Calculated properties

Task: estimate the r²SCAN+rVV10 result for HgGaAlSe4 (space group I-4).
Answer: m_e* in the ab plane 0.14 mₑ and m_e* along c 0.28 mₑ